Computed values

HSE06 ΔSCF on r2SCAN+rVV10 geometries gives a surface N atom (bonded to 2 H and Si, and to Hf of the adsorbate; donating an H bond to N; 0.4 Å below the adsorbate-free surface's top heavy atom) beside the adsorbed product of the step N-H* + Hf(NEtMe)4 → N-Hf(NEtMe)3* + HNEtMe on α-cristobalite SiO2(101) with 4.9 NH2 per nm² (coverage 0.61 per nm²) (remark: its lab check passed, but had no case like this; one of several forms of this termination; the surface is metastable, as it has a lower form; the product may have lower forms) a N 1s BE (vs. E_vac of the adsorbate-free surface, one-point calibration to experiment) of 403.36 eV. PBEsol ΔSCF on r2SCAN+rVV10 geometries gives a surface N atom (bonded to 3 Si, and to Hf of the adsorbate; 0.3 Å below the adsorbate-free surface's top heavy atom) beside reacted HfCl4 (split into Cl2Hf (on N and Si) and 2 × Cl (on Si)) on bare (101̄0)-oriented β-Si₃N₄ surface (0.76 nm⁻² coverage) (remark: its lab check passed, but had no case like this; other products may be lower) a N 1s BE (vs. E_vac of the adsorbate-free surface, one-point calibration to experiment) of 404.59 eV and an E_B(N 1s) − E_B(substrate N 1s) of 0.93 eV.